Calculated properties

Task: estimate the r2SCAN, without spin-orbit coupling, averaged at 300 K, over all directions result for Mg₂Ge₃O₈ (P4₃32, No. 212).
Answer: average hole effective mass 22.42 m₀